Computed values

- BeCoFeV (F-43m, #216): r2SCAN Fe–Be nearest-neighbor distance 2.35 angstrom, V–Co nearest-neighbor distance 2.35 angstrom, V–Fe nearest-neighbor distance 2.35 angstrom
- AuGa$_{3}$Ge$_{2}$La$_{3}$ (P-62m, #189): r2SCAN Au–Ga nearest-neighbor distance 2.79 angstrom, Ga–Ge nearest-neighbor distance 2.92 angstrom, La–Au nearest-neighbor distance 3.04 angstrom
- MgRu$_{3}$Y$_{4}$ (P4/mmm, #123): r2SCAN Y–Ru nearest-neighbor distance 2.94 angstrom, Y–Mg nearest-neighbor distance 3.08 angstrom
- AsBa$_{2}$InO (P2$_{1}$/m, #11): r2SCAN+rVV10 In–O nearest-neighbor distance 2.28 angstrom, Ba–O nearest-neighbor distance 2.59 angstrom, In–As nearest-neighbor distance 2.82 angstrom
- Ge$_{2}$O$_{8}$PaTb (I-4m2, #119): r2SCAN Ge–O nearest-neighbor distance 1.75 angstrom, Pa–O nearest-neighbor distance 2.24 angstrom, Tb–O nearest-neighbor distance 2.28 angstrom
- dicalcium uranate (P2$_{1}$/c, #14): r2SCAN U–O nearest-neighbor distance 1.96 angstrom, Ca–O nearest-neighbor distance 2.26 angstrom
- orthorhombic Cr2Mo3O12 (Pbcn): r2SCAN+U Mo–O nearest-neighbor distance 1.76 angstrom, Cr–O nearest-neighbor distance 1.95 angstrom
- BiLa$_{3}$S$_{2}$ (P-3m1, #164): r2SCAN+rVV10 La–S nearest-neighbor distance 2.98 angstrom, La–Bi nearest-neighbor distance 3.23 angstrom
- Fe9Co7 (Pm-3m): r2SCAN Fe–Co nearest-neighbor distance 2.45 angstrom, shortest Fe–Fe distance 2.46 angstrom
- Au$_{14}$PtSn (Amm2, #38): r2SCAN shortest Au–Au distance 2.85 angstrom, Pt–Sn nearest-neighbor distance 2.87 angstrom
- BiCaPd$_{6}$ (P4/mmm, #123): r2SCAN Pd–Bi nearest-neighbor distance 2.86 angstrom, shortest Pd–Pd distance 2.86 angstrom, Ca–Pd nearest-neighbor distance 2.90 angstrom
- Re$_{2}$U (Cmcm, #63): r2SCAN shortest Re–Re distance 2.54 angstrom, U–Re nearest-neighbor distance 2.94 angstrom